Within hybrid DFT (HSE06), hexagonal lanthana (P-3m1) (sheared by +1.8% between the [1-100] and [0001] axes) is found to have a theoretical bandgap of 5.3 eV. In the lab, unstrained La2O3 (hexagonal, P-3m1) shows a band gap of 5.8 eV.

LaFe2SiP (I4mm) was studied in hybrid DFT (HSE06), where its B_0 equals 128 GPa.

Within HSE06+D3, LaFBr2 (P63/mmc) (-1.5% uniaxial strain along [11-20]) is found to have a frequency of the lowest Γ-point optical mode (negative values denote imaginary frequencies) of 11.34 cm^-1.

Be2Zn3STe4 (R3m) was studied in DFT-PBEsol (remark: doubtful), where its static ε_r equals 12.

NaLu2NbO6 (R3) was studied in hybrid DFT (HSE06), where its B_0 equals 109 GPa.

GaPSSe3 (P1) was studied in DFT (r2SCAN), where its conduction-band effective mass equals 0.80 m_e.

lanthanum fluoride selenide (P-6m2) was studied in vdW-DF2, where its atomic volume equals 23 Å³/atom.

La2Rh4NiPdB2 (I4/mmm) (+3% uniaxial strain along [001], other dimensions held) was studied in r²SCAN+rVV10+SOC, where its DOS within ~0.2 eV of E_F equals 0.200 states/eV per atom, its energy difference ΔE with respect to the unstrained lattice equals 11.07 meV/atom and its uniaxial stress (+ tensile, − compressive) equals 7.506 GPa.

CuAlF6 (R-3) was studied in hybrid DFT (HSE06), where its conduction-band effective mass equals 3.61 m_e.

LaZnSi (P-6m2) (+3% biaxial strain in the (0001) plane, other dimensions held) was studied in PET-OMAD-S (machine-learned potential), where its frequency of the lowest Γ-point optical mode (negative values denote imaginary frequencies) equals 78.70 cm^-1.

Within DFT (r2SCAN), AlBNAs (R3m) (biaxial ε_∥ = -1%, (11-20) plane) is found to have a lattice parameter c of 16.09 Å, a ρ of 4.318 g cm⁻³, an average distance from each atom to its closest neighbor of 1.785 Å, a distance from aluminum to the closest atom in its first coordination shell of 1.935 Å, a largest Al–ligand distance in the first coordination shell of 1.945 Å and a lattice strain perpendicular to the (11-20) planes of 0.355 %.

InB3Sb4 (Cm) was studied in DFT (r2SCAN), where its d_avg (Sb site to first-shell neighbours) equals 2.329 Å.

TlMgScI2Br4 (C2) was studied in PET-OMAD-S+D3(BJ) (machine-learned potential), where its ΔH_f equals -1.6 eV/atom.

Within hybrid DFT (HSE06), Zr2Pd3Ag (P4mm) is found to have a DOS within ~0.4 eV of E_F of 0.318 states/eV per atom.

Within DFT (LDA), TaPt5 (C2/m) (biaxial ε_∥ = +1.5%, (001) plane) is found to have a DOS within ~0.2 eV of E_F of 0.694 states/eV per atom.

Ba2FeInO6 (Fm-3m) was studied in DFT (r2SCAN) (remark: not the ground state), where its ΔH_f equals -2.2 eV/atom.